{"compound": "orthorhombic cadmium metatitanate", "space_group": "Pnma", "method": "r2SCAN meta-GGA", "average Cd Bader charge [e]": 1.36, "average Ti Bader charge [e]": 2.36, "average O Bader charge [e]": -1.24}
{"compound": "Ca2InSbN", "space_group": "P4/mmm", "method": "r2SCAN meta-GGA", "average Ca Bader charge [e]": 1.42, "average In Bader charge [e]": 0.54, "average Sb Bader charge [e]": -1.66, "average N Bader charge [e]": -1.72}
{"compound": "Y5Co2In4", "space_group": "Pbam", "method": "r2SCAN meta-GGA", "average Y Bader charge [e]": 1.46, "average Co Bader charge [e]": -1.33, "average In Bader charge [e]": -1.15}
{"compound": "VCoIrAl", "space_group": "F-43m", "method": "r2SCAN meta-GGA", "average V Bader charge [e]": 1.22, "average Co Bader charge [e]": -0.46, "average Ir Bader charge [e]": -2.83, "average Al Bader charge [e]": 2.07}
{"compound": "Ti3CNS", "space_group": "P-3m1", "method": "r2SCAN meta-GGA", "average Ti Bader charge [e]": 1.70, "average C Bader charge [e]": -1.93, "average N Bader charge [e]": -1.87, "average S Bader charge [e]": -1.31}
{"compound": "Ca3Cu2In9", "space_group": "Immm", "method": "r2SCAN meta-GGA", "average Ca Bader charge [e]": 1.36, "average Cu Bader charge [e]": -0.37, "average In Bader charge [e]": -0.37}
{"compound": "SrNi2BiSb", "space_group": "P21/m", "method": "r2SCAN meta-GGA", "average Sr Bader charge [e]": 1.39, "average Ni Bader charge [e]": -0.34, "average Bi Bader charge [e]": -0.21, "average Sb Bader charge [e]": -0.51}
{"compound": "KBe2MoF8", "space_group": "R-3", "method": "r²SCAN+U", "average K Bader charge [e]": 0.92, "average Be Bader charge [e]": 1.78, "average Mo Bader charge [e]": 2.23, "average F Bader charge [e]": -0.84}
{"compound": "Na4Ga2S5", "space_group": "P21/c", "method": "r2SCAN meta-GGA", "average Na Bader charge [e]": 0.87, "average Ga Bader charge [e]": 1.30, "average S Bader charge [e]": -1.21}
{"compound": "FrBaAs", "space_group": "Pnma", "method": "r²SCAN+rVV10", "average Fr Bader charge [e]": 0.62, "average Ba Bader charge [e]": 1.24, "average As Bader charge [e]": -1.86}
{"compound": "Ca6AgZn", "space_group": "I4/mmm", "method": "r2SCAN meta-GGA", "average Ca Bader charge [e]": 0.68, "average Ag Bader charge [e]": -2.05, "average Zn Bader charge [e]": -2.00}
{"compound": "Ti4C2Se", "space_group": "Cmcm", "method": "r2SCAN meta-GGA", "average Ti Bader charge [e]": 1.42, "average C Bader charge [e]": -2.10, "average Se Bader charge [e]": -1.47}
{"compound": "SrRh2B2", "space_group": "Fddd", "method": "r2SCAN meta-GGA", "average Sr Bader charge [e]": 1.42, "average Rh Bader charge [e]": -0.58, "average B Bader charge [e]": -0.13}
{"compound": "InCrSe3", "space_group": "Pnma", "method": "r²SCAN+rVV10", "average In Bader charge [e]": 1.12, "average Cr Bader charge [e]": 1.27, "average Se Bader charge [e]": -0.80}
{"compound": "CuMg14MnO16", "space_group": "Pmmm", "method": "r²SCAN+U", "average Cu Bader charge [e]": 0.98, "average Mg Bader charge [e]": 1.74, "average Mn Bader charge [e]": 1.57, "average O Bader charge [e]": -1.69}
{"compound": "La2PtGa8", "space_group": "P4/mmm", "method": "r2SCAN meta-GGA", "average La Bader charge [e]": 1.26, "average Pt Bader charge [e]": -1.40, "average Ga Bader charge [e]": -0.14}